formula	space group	functional	theoretical DD-RSH-CAM minimum direct gap minus fundamental gap [eV]
BaKAs	P6₃/mmc, #194	DD-RSH-CAM with spin-orbit coupling	0.13
wolframite-type gallium tantalate	P2/c, #13	DD-RSH-CAM with spin-orbit coupling	0.20
ScLuLi₂O₄	P2/c, #13	DD-RSH-CAM with spin-orbit coupling	0.00
SrBaAsI	R3m, #160	DD-RSH-CAM with spin-orbit coupling	0.11
defect chalcopyrite zinc thiogallate	-	DD-RSH-CAM with spin-orbit coupling	0.00
InTlCl₂	R3̄m, #166	DD-RSH-CAM with spin-orbit coupling	0.02
BeNaSb	P6₃/mmc, #194	DD-RSH-CAM with spin-orbit coupling	0.82
hexagonal perovskite rubidium magnesium hydride	-	DD-RSH-CAM with spin-orbit coupling	0.34
Mg2H(BH4)3	Cc	DD-RSH-CAM	0.00
GaAgGeSe₄	I4̄, #82	DD-RSH-CAM with spin-orbit coupling	0.00
Ca₂AsCl	R3̄m, #166	DD-RSH-CAM with spin-orbit coupling	0.00
LiLuO2	I41/amd	DD-RSH-CAM with spin-orbit coupling	0.00
CsIO₄ (caesium periodate)	I4₁/a, #88	DD-RSH-CAM with spin-orbit coupling	0.02
ZnGeF₆ (zinc hexafluorogermanate)	Pnn2, #34	DD-RSH-CAM with spin-orbit coupling	0.02
NaBC	P6₃/mmc, #194	DD-RSH-CAM	0.25
CaO2	Pnma	DD-RSH-CAM	0.36